1. SrCd2(110) surface (Imma), film 4.3 angstroms in thickness: r2SCAN+D3(BJ)-ATM (remark: doubtful) density of states within about 0.2 eV of the Fermi energy 0.465 states/eV per atom
2. Fe3As(10-10) surface (P6_3/mmc), film 8.7 angstroms in thickness: HSE06 hybrid DFT density of states within about 0.2 eV of the Fermi energy 0.259 states/eV per atom, DOS spin polarization near E_F -21.36 %, largest local magnetic moment (spin contribution) 3.075 μB
3. Sc3As2(010) surface (Pnma), film 5.8 angstroms in thickness: HSE06 hybrid DFT density of states within about 0.2 eV of the Fermi energy 0.662 states/eV per atom
4. Ta4CoAl (P4/mcc), (101) surface, 7.8 Å film: DFT-LDA density of states within about 0.2 eV of the Fermi energy 1.047 states/eV per atom
5. V3C(110) surface (Cmcm), film 8.4 angstroms in thickness: optB88-vdW density of states within about 0.2 eV of the Fermi energy 0.776 states/eV per atom
6. Pd2Au2Al(001) surface (I4/mmm), film 9.0 angstroms in thickness: r2SCAN+SOC density of states within about 0.2 eV of the Fermi energy 0.283 states/eV per atom
7. HfZrN2 (P6_3/mmc): r2SCAN meta-GGA density of states within about 0.2 eV of the Fermi energy 0.070 states/eV per atom
8. Hf2GaN (P6_3/mmc): HSE12 density of states within about 0.2 eV of the Fermi energy 0.240 states/eV per atom
9. TiCu3 (Pmmn), (100) surface, 4.3 Å film: WC density of states within about 0.2 eV of the Fermi energy 0.961 states/eV per atom
10. Mn2VS4 (C2/m): vdW-DF-cx density of states within about 0.2 eV of the Fermi energy 0.833 states/eV per atom, DOS spin polarization near E_F 31.31 %, largest local magnetic moment (spin contribution) 3.969 μB
11. Zr2Se(11-20) surface (P6_3/mmc), film 6.9 angstroms in thickness: r2SCAN meta-GGA density of states within about 0.2 eV of the Fermi energy 0.857 states/eV per atom
12. Hf2FeIn(110) surface (P4/mmm), film 10.7 angstroms in thickness: r2SCAN meta-GGA density of states within about 0.2 eV of the Fermi energy 0.683 states/eV per atom
13. MgSc2Pd3(10-10) surface (P-3m1), film 4.0 angstroms in thickness: GGA-PBEsol density of states within about 0.2 eV of the Fermi energy 0.600 states/eV per atom
14. Ru4Rh(10-11) surface (P-3m1), film 9.3 angstroms in thickness: WC density of states within about 0.2 eV of the Fermi energy 1.295 states/eV per atom
15. TiGe2 (titanium digermanide), (0001) slab, thickness ~11 Å, Ta replacing the outermost Ti atoms: HSE12s density of states within about 0.2 eV of the Fermi energy 0.568 states/eV per atom
16. FeRh2Pt (I-4m2), (100) surface, 5.7 Å film: r2SCAN meta-GGA density of states within about 0.2 eV of the Fermi energy 0.933 states/eV per atom, DOS spin polarization near E_F -29.39 %, largest local magnetic moment (spin contribution) 3.460 μB